Simulation summary

Within PBE0-D3(BJ) on r2SCAN+rVV10 geometries, one CO molecule in organosilicate glass (SiCOH) with one methyl group to each Si (modelled as Si22C22O33H66) (at one cell's lowest site, centred 2.43 Å from the nearest atom of the undisturbed glass, closest contact O to H 2.67 Å) (remark: not checked against measurements; the glass is a bond-switching model) is found to have a solution energy E_sol (gas-phase reference, negative = bound) of -0.22 eV.
Within a mean-field microkinetic model on optB88-vdW//rev-vdW-DF2 (worse than guessing on published processes), thermally activated (plasma-free) ALD of TaSi2 on TaSi2(10-12) with Si termination, half-cycles in the order TaF5, SiH4 (doses: 10 Pa for 2 s then 100 Pa for 10 s, with 5 s purges) (remark: this model missed its lab check; some by-products' volatility is assumed; saturation is unsure, as dense layers rebuild the surface; self-limited growth) is found to have a net areal density of Si atoms added per cycle at 200 °C of 12 atoms/nm² and a net areal density of Ta atoms added per cycle at 200 °C of 6.0 atoms/nm².
Within rev-vdW-DF2, a bilayer of WSSe (S-W-Se from the bottom) on MoSSe (S-Mo-Se from the bottom) in AbA AbA stacking (sites lettered from the bottom, anions in capitals, strained to a common lattice) (remark: not checked against measurements) is found to have an electrostatic potential step Δφ across the slab (vacuum above minus below) of 1427.0 mV.
Within r2SCAN+rVV10, cubic zinc-blende GaN with 33.3% of the cations substituted by Zn and 16.7% by Ta (stress-free, one quasi-random Ga24Zn16Ta8N48 cell) is found to have a cell volume divided by the number of cation sites of 24.00 Å3.
An O atom (bonded to 2 In, 1 Ga and 1 Zn at 1.82 to 2.31 Å) in amorphous InGaZnO_x (In/Ga/Zn molar ratio 3/1/2) (defect-free, quenched sample 5) was studied in r2SCAN with semicore states (remark: such values missed their lab check; a learned potential made the glass), where its ¹⁷O quadrupole coupling C_Q (eQV_zz/h) equals 2.97 MHz.
Within r2SCAN+rVV10, the reaction Ti-O + H2O → Ti-OH + H-O of one molecule with one Ti-O bond in TiSi2O6 in the amorphous state (at one 1.75 Å bond picked for a low transition state, with the attacked Ti bonded to 4 O, and the leaving O to 2 Ti at an angle of 99° to the bond) (remark: not checked against measurements; a learned potential made the glass; other bonds change too; the search is unsure in glasses with a metal; counted from a lower form of the glass) is found to have a pre-reactive complex energy relative to the separated reactants (free molecule and empty glass) of -1.36 eV.
Within DFT (r2SCAN), a Si dangling bond (backed by two Si and one Ge, a centre of the Pb family) near the interface of SiO2 on Si0.5Ge0.5(001) coherently strained to Si (0.9 Å into the Si0.5Ge0.5 from interface 1) (remark: one site in one model; shallow levels aren't counted) is found to have a thermodynamically stable charge state for EF at the Si0.5Ge0.5 valence band maximum of 0.00 e and a charge state with the lowest formation energy for EF at the CBM of Si0.5Ge0.5 of -1 e.
hydrolytic cleavage of the gallium–phosphorus bond of the GaP model compound Ga(OH)2(H2O)-PH2 by H2O in an aqueous medium (4 further explicit waters, in pure water, hydrolysis) was studied in ωB97M-V/SMD//B3LYP-D4 (remark: this method missed its lab check; the metal has fewer neighbors than in many solids, so may react far more easily than its film; the metal may hold too few waters; ωB97M-V's barriers on metals are below measured ones), where its activation free energy at 25 °C (largest rise from the reactants or any earlier minimum) equals 74.8 kJ mol⁻¹ and its log10(k_Eyring/s⁻¹) per bond at 25 °C in pure water equals -0.3.
Within transition-state theory with Eckart tunneling on PBE0-D3(BJ)//ωB97X-D3(BJ), the gas-phase addition reaction of MoO2Cl2 with SiH4 giving MoH(O)(SiH3O)Cl2 (remark: not checked against measurements; may be far slower at low pressure) is found to have a log₁₀ of the second-order rate constant (cm³ molecule⁻¹ s⁻¹) in the infinite-pressure limit at 100 °C of -24.4, a log₁₀ of the second-order rate constant (cm³ molecule⁻¹ s⁻¹) in the infinite-pressure limit at 200 °C of -22.1, a log₁₀ of the second-order rate constant (cm³ molecule⁻¹ s⁻¹) in the infinite-pressure limit at 300 °C of -20.5 and a log₁₀ of the second-order rate constant (cm³ molecule⁻¹ s⁻¹) in the infinite-pressure limit at 400 °C of -19.4.
electron-impact ion-pair formation from gas-phase SiH(NiPr2) yielding SiH⁻ and rearranged NiPr2⁺ was studied in PBE0-D3(BJ)//ωB97X-D3(BJ) (remark: not checked against measurements), where its thermodynamic energy threshold E_thr at 0 K equals 7.71 eV.
Within DFT (r2SCAN), wurtzite AlN with La on 8.33% of the cation sites, with the dopants confined to every second basal plane (stress-free, Al44La4N48 cell, single domain) (remark: the same calculation in r2SCAN+rVV10 missed its lab check) is found to have a piezoelectric strain constant d33 of 4.6 pm/V, a piezoelectric strain constant d31 of -2.1 pm/V, a piezoelectric strain constant d15 of -4.9 pm/V and a d33,f of a substrate-clamped film along the c axis of 3.38 pm/V.
decomposition of adsorbed Al(C2H5)3Br to adsorbed Al(C2H5)2Br and adsorbed C2H5 on Al/Sc-terminated Al3Sc(111) was studied in optB88-vdW//rev-vdW-DF2 (remark: the same calculation in rev-vdW-DF2 missed its lab check; DFT didn't follow the whole path), where its forward barrier Ea,fwd, referenced to the adsorbed reactant equals 0.38 eV.
Within DLPNO-CCSD(T)/CBS//B3LYP-D4 plus ωB97M-V/SMD solvation, the wet-etch reaction in which liquid water breaks the Si-Si bond of silicon modeled as a Si(SiH3)F2-SiH3 cluster (3 further explicit waters, in pure water, associative path) (remark: this method missed its lab check) is found to have an activation free energy at 25 °C (largest rise from the reactants or any earlier minimum) of 96.7 kJ mol⁻¹ and a log10(k_Eyring/s⁻¹) per bond at 25 °C in pure water of -4.2.
decomposition of adsorbed RhH(PF3)3 to adsorbed RhH(PF3)2 and adsorbed PF3 on Al/Rh-terminated RhAl(110) was studied in harmonic transition-state theory on rev-vdW-DF2 (remark: this method missed its lab check on barriers), where its lg(k_fwd/s⁻¹) at 200 °C equals 5.0, its lg(k_fwd/s⁻¹) at 300 °C equals 6.5, its lg(k_fwd/s⁻¹) at 400 °C equals 7.5 and its log10 of the reverse rate coefficient in s⁻¹ per surface site at 300 °C, for unit coverages of the reacting species equals 0.4.
Within r2SCAN ΔSCF, interstitial oxygen in ZnGaInO4 (space group P2/m) (Ga and Zn ordered in rows, charge 0, on the O site with 1 Ga at 1.94 Å and 3 In at 2.21 to 2.23 Å, atom: O with 2 Ga at 1.87 to 1.90 Å and 1 Zn at 1.97 Å, 4.7 Å from the defect) (remark: such values missed their lab check) is found to have an oxygen 1s core-electron binding energy minus its value at the same site in the defect-free lattice of -0.21 eV, an O 1s core-level binding energy shift relative to the average over O sites in the perfect crystal of 0.06 eV, an initial-state O 1s binding-energy shift with respect to the corresponding site in the pristine crystal of -0.25 eV and a final-state contribution to the O 1s core-level shift relative to the same site in the perfect crystal of 0.04 eV.
Within RPBE//r2SCAN+rVV10, the reaction Si2H6(g) + Cl* → SiH3* + SiH3Cl(g) (exchange with a surface group; the two bonds swap partners) at a surface Si atom on Si(001)-(2×1):Cl (2.36 nm² cell) (remark: not checked against measurements; includes a rearrangement after desorption) is found to have an energy cost of desorbing the gaseous product from the surface of -1.18 eV.
Within DD-PBE0 on HSE06 geometries, interstitial hydrogen paired with interstitial hydrogen in HfSiO4 (space group I41/amd) (charge -1, spin 1/2, about C2 symmetry, nucleus: O with 1 Si at 1.63 Å and 2 Hf at 2.16 to 2.22 Å, 2.4 Å from the atom with the most spin, mean of 2 alike) (remark: this charge is never the stable one) is found to have an isotropic ¹⁷O hyperfine constant A_iso of -22.6 MHz, an A_dip(¹⁷O) (A∥ = A_iso + 2A_dip) of -3.74 MHz, a ¹⁷O quadrupole coupling constant of -2.95 MHz and a ∫(ρ↑ − ρ↓) dV over the atom's Voronoi cell of 0.024 electrons.
the Σ9 (771)/(-5-57)[1-10] asymmetric tilt grain boundary in diamond-cubic Ge was studied in DFT (r2SCAN) (remark: not checked against measurements; a lower structure may exist), where its ideal work of separation referenced to relaxed pristine surfaces equals 1.98 J/m².
Within PBE0-D3(BJ), gaseous WCl3(NMe2)3 is found to have a dipole moment μ of 4.94 D, an orbital energy of the HOMO of -6.78 eV, a calculated HOMO-LUMO separation of 3.81 eV, a zero-point vibrational energy of 660.0 kJ mol⁻¹, a molar entropy under standard conditions of pressure, 298 K of 605 J/(mol K) and a harmonic frequency of the strongest IR band of 3016 cm^-1.
Within r2SCAN+rVV10, a free-standing (111) slab of polar orthorhombic (Pca21) HfO2 with 5 cation layers (polar axis c, at +3% biaxial strain, with 1 × (OH⁻ added on the positive face and H⁺ added on the negative face) per 48 Å² cell) (remark: not checked against measurements) is found to have a mean cation Bader charge QB in cation layer 1 from the positively polarised surface of 2.63 e, a mean cation Bader charge QB in cation layer 2 from the positively polarised surface of 2.67 e, a mean cation Bader charge QB in cation layer 3 from the positively polarised surface of 2.67 e, a mean cation Bader charge QB in cation layer 4 from the positively polarised surface of 2.67 e and a mean cation Bader charge QB in cation layer 5 from the positively polarised surface of 2.64 e.
Within r2SCAN+rVV10, the reaction Cl(g) → Cl(surface) on Pt(110) slab, initially bare, with Cl surface coverage of 4.6 atoms per square nanometre (0.87 nm² cell) (remark: this method missed its lab check; its electronic state is in doubt; r2SCAN+rVV10's magnetism here may be an artefact) is found to have an avg. reaction energy, zero to current coverage of -3.49 eV.
an isolated neutral Sn–W atom pair (lowest electronic state found, head-on collision, by centre-of-mass energy) was studied in scalar-relativistic CCSD(T) (remark: not checked against measurements; lacks spin-orbit coupling, which matters here), where its distance of closest approach r0 at E = 1 eV equals 2.049 angstrom, its distance of closest approach r0 at E = 3 eV equals 1.955 angstrom, its distance of closest approach r0 at E = 10 eV equals 1.763 angstrom, its distance of closest approach r0 at E = 30 eV equals 1.530 angstrom and its distance of closest approach r0 at E = 100 eV equals 1.245 angstrom.
Within optB88-vdW//rev-vdW-DF2, *SiH3SiH2 → *SiH3 + *SiH2 on the Si-terminated (110) facet of Mo3Si (remark: the same calculation in rev-vdW-DF2 missed its lab check; an adsorbate has partly split) is found to have a forward barrier Ea,fwd, referenced to the adsorbed reactant of 0.39 eV.
Within ωB97M-V//ωB97X-D3(BJ), the gas-phase dissociative electron attachment e⁻ + GaCl3(NMe3) → GaCl2(NMe3) + Cl⁻ (remark: not checked against measurements) is found to have a thermodynamic energy threshold E_thr at 0 K of 0.98 eV.